Fe2CoNi3 [Cmmm], (010) surface, 20.9 Å film by MACE-MPA-0 (machine-learned potential) => surface formation energy 2.60 J m⁻²
Ir2PdGa3 [P4/mmm], (110) surface, 6.2 Å film by r2SCAN+D3(BJ)+SOC => surface formation energy 1.91 J m⁻²
Pb3CdS4 [Imm2], (100) surface, 10.1 Å film by HSE12+SOC (remark: doubtful: it includes the strain energy of another functional's geometry) => surface formation energy 0.40 J m⁻²
ScHf2Rh4Zn [R-3m], (10-10) surface, 3.9 Å film by DFT-HSE06 (remark: doubtful: it includes the strain energy of another functional's geometry) => surface formation energy 2.03 J m⁻²
tetragonal LaCoSb2 [P4/nmm, No. 129], (100) facet, film thickness 8.7 Å by WC (remark: doubtful: it includes the strain energy of another functional's geometry) => surface formation energy 1.01 J m⁻²
tetragonal Cu3InSe4 [I-42m, No. 121], (100) facet, film thickness 8.4 Å by DFT-PBEsol => surface formation energy 0.72 J m⁻²
rock salt ScAs [Fm-3m, No. 225], (001) facet, film thickness 16.2 Å by DFT-PBEsol => surface formation energy 0.79 J m⁻²
HfNb2Sn [P21/m], (010) surface, 5.4 Å film by PET-OMAD-S (machine-learned potential) (remark: doubtful) => surface formation energy 1.97 J m⁻²